Computed values

| crystal | space group | case | theory | remark | result |
|---|---|---|---|---|---|
| NaBiTi2O6 | C2/m | +2% biaxial strain in the (100) plane | DFT-PBE | - | E(ε) − E(0) 5.130 meV per atom; average in-plane stress (σxx + σyy)/2 (tensile > 0) 2.758 GPa |
| SnGe3O8 | Pmmm | +3% biaxial strain in the (001) plane | DFT-PBE | - | E(ε) − E(0) 30.49 meV per atom; average in-plane stress (σxx + σyy)/2 (tensile > 0) 14.64 GPa |
| In3GaN3As | P3m1 | +1.5% shear strain between [0001] and [11-20] | GFN1-xTB (tight binding) | - | E(ε) − E(0) 0.176 meV per atom; shear stress τ 0.219 GPa |
| GeSi2O6 | C222 | -1.6% biaxial strain in the (010) plane | PET-OMAD-S (machine-learned potential) | - | E(ε) − E(0) 4.194 meV per atom; average in-plane stress (σxx + σyy)/2 (tensile > 0) -2.826 GPa |
| Ta2Si | I4/mcm | +0.5% biaxial strain in the (001) plane | PET-OMAD-S (machine-learned potential) | - | E(ε) − E(0) 0.723 meV per atom; average in-plane stress (σxx + σyy)/2 (tensile > 0) 1.456 GPa |
| ordered Hf0.5Ti0.5O2 | P21/m | +2.4% biaxial strain in the (010) plane, other dimensions held | DFT-PBE | - | E(ε) − E(0) 10.33 meV per atom; average in-plane stress (σxx + σyy)/2 (tensile > 0) 5.954 GPa |
| SnWO5 | Pm | -1.5% biaxial strain in the (001) plane | SevenNet-0 (machine-learned potential) | - | E(ε) − E(0) 6.386 meV per atom; average in-plane stress (σxx + σyy)/2 (tensile > 0) -5.058 GPa |
| B6O | R-3m | -3% uniaxial strain along [0001] | MACE-MPA-0 (machine-learned potential) | - | E(ε) − E(0) 9.085 meV per atom; axial stress under uniaxial loading (tensile positive) -13.38 GPa |
| Ga3PSb2 | Imm2 | -2.4% biaxial strain in the (010) plane | WC | - | E(ε) − E(0) 12.68 meV per atom; average in-plane stress (σxx + σyy)/2 (tensile > 0) -3.266 GPa |
| NaCl-type InAs | - | +0.8% uniaxial strain along [110] | GFN1-xTB (tight binding) | - | E(ε) − E(0) -0.099 meV per atom; axial stress under uniaxial loading (tensile positive) -0.102 GPa |
| InSb | - | +1% uniaxial strain along [001] | DFT-PBE | - | E(ε) − E(0) 0.274 meV per atom; axial stress under uniaxial loading (tensile positive) 0.355 GPa |
| ZnGeO3 ilmenite | - | +2% uniaxial strain along [1-100] | DFT-PBE | - | E(ε) − E(0) 2.380 meV per atom; axial stress under uniaxial loading (tensile positive) 3.701 GPa |
| ZrSi4GeN8 | I-4 | +1.6% biaxial strain in the (001) plane, other dimensions held | DFT-r2SCAN | - | E(ε) − E(0) 8.825 meV per atom; average in-plane stress (σxx + σyy)/2 (tensile > 0) 8.238 GPa |
| Bi2O2Se | I4/mmm | +3.6% biaxial strain in the (110) plane, other dimensions held | DFT-PBEsol | - | E(ε) − E(0) 25.50 meV per atom; average in-plane stress (σxx + σyy)/2 (tensile > 0) 5.921 GPa |
| In5AlN6 | Cm | +2.25% uniaxial strain along [100], other dimensions held | GFN1-xTB (tight binding) | - | E(ε) − E(0) 3.231 meV per atom; axial stress under uniaxial loading (tensile positive) 2.748 GPa |
| GdAgGe | P-62m | +0.8% biaxial strain in the (0001) plane | PET-OMat-S (machine-learned potential) | - | E(ε) − E(0) 0.821 meV per atom; average in-plane stress (σxx + σyy)/2 (tensile > 0) 0.757 GPa |
| Fe3NiB4 | Imm2 | -1.2% biaxial strain in the (010) plane | SevenNet-l3i5 (machine-learned potential) | - | E(ε) − E(0) 2.008 meV per atom; average in-plane stress (σxx + σyy)/2 (tensile > 0) -3.510 GPa |
| ordered Hg0.875Zn0.125Se0.375Te0.625 | R3m | +1.5% biaxial strain in the (0001) plane | PET-OMAD-S (machine-learned potential) | - | E(ε) − E(0) 3.246 meV per atom; average in-plane stress (σxx + σyy)/2 (tensile > 0) 1.089 GPa |
| MgAg2 | Immm | -0.75% uniaxial strain along [001] | EAM (force field) | doubtful: it relaxed to a cell whose proportions differ from the given one's by over 8% | E(ε) − E(0) 0.080 meV per atom; axial stress under uniaxial loading (tensile positive) -0.172 GPa |
| Nb6AlSiC4 | P-6m2 | +1.5% shear strain between [11-20] and [1-100] | PET-MAD-S 1.6 (machine-learned potential) | - | E(ε) − E(0) 0.868 meV per atom; shear stress τ 1.465 GPa |
| ordered Mg0.5Cd0.5Cu2SiSe4 | Pm | -2% biaxial strain in the (001) plane | CHGNet 0.3.0 (machine-learned potential) | - | E(ε) − E(0) 2.696 meV per atom; average in-plane stress (σxx + σyy)/2 (tensile > 0) -0.946 GPa |
| Fe3Co2Ni7 | Pmm2 | +2.4% biaxial strain in the (001) plane | EAM (force field) | - | E(ε) − E(0) 4.375 meV per atom; average in-plane stress (σxx + σyy)/2 (tensile > 0) 2.240 GPa |
| ZnHgSeTe | R3m | -4.5% biaxial strain in the (10-10) plane, other dimensions held | DFT-PBE | - | E(ε) − E(0) 40.39 meV per atom; average in-plane stress (σxx + σyy)/2 (tensile > 0) -5.047 GPa |
| InBP2 | P-4m2 | +1.5% biaxial strain in the (001) plane | PET-OMAD-S (machine-learned potential) | - | E(ε) − E(0) 3.593 meV per atom; average in-plane stress (σxx + σyy)/2 (tensile > 0) 2.164 GPa |